Computed values

Within DFT-HSE06, Zn on Si's site next to interstitial Ni in diamond cubic Si (Fd-3m) (charge 0, spin 1, about C3v symmetry, nucleus: Ni with 1 Zn at 2.30 Å and 6 Si at 2.48 to 2.59 Å, part of the defect and with the most spin) (remark: transition-metal guests' couplings missed their lab check; the ground state is unsure; much of the isotropic part may be the PAW potential's error; the orbital term is left out, and may be large) is found to have an isotropic component of the nickel-61 hyperfine tensor of 42.3 MHz.